DFT results

| compound | space group | theory | calculated bandgap [eV] |
|---|---|---|---|
| NaBH8O7 | #2 | HSE06@PBE | 6.31 |